First-principles data

- near-interface Ge vacancy, HfO2/SiO2 on (001) Si0.75Ge0.25 strained to the Si lattice, 1.7 Å toward the Si0.75Ge0.25 interior from interface 4, at the lower (001) face of Si0.75Ge0.25 against SiO2, 4 Si neighbour shell: TASK (remark: one site in one model; the defect moves or rebonds away from this site; includes a wider rearrangement of the stack; the same calculation in HSE06 missed its lab check) effective correlation energy U (negative for negative-U behavior), charge state 0 2.65 eV, effective correlation energy U (negative for negative-U behavior), charge state -1 -0.32 eV
- C vacancy near the interface of nitrided SiO2 on the polar faces of 4H-SiC, 3.2 Å into the 4H-SiC from interface 2, the C face, (000-1), of 4H-SiC against nitrided SiO2, at a site bonded to 4 Si: HSE (remark: one site in one model; includes a wider rearrangement of the stack; the carrier is trapped on other atoms nearby; involves a charge that breaks a bond of the interface's own; not converged with the cell's size; this method missed its lab check) effective correlation energy U (negative for negative-U behavior), charge state +1 0.10 eV
- a Ga vacancy near the interface of pseudomorphic Al0.25Ga0.75N on GaN(0001), 1.6 Å into the GaN from interface 2, the N face, (000-1), of GaN against Al0.25Ga0.75N, at a site bonded to 4 N: HSE (remark: one site in one model; this method missed its lab check) effective correlation energy U (negative for negative-U behavior), charge state -1 0.48 eV, effective correlation energy U (negative for negative-U behavior), charge state -2 0.41 eV
- substitutional Zn on an Hf site near the amorphous HfO2/amorphous In3GaZn2O8 interface, at a depth of 0.9 Å in amorphous HfO2 from interface 2, 8-fold coordinated by O: TASK (remark: one site in one model; includes a wider rearrangement of the stack; involves a charge at which the stack's own anions bond to each other; not converged with the cell's size; the same calculation in HSE06 missed its lab check) effective correlation energy U (negative for negative-U behavior), charge state +1 0.08 eV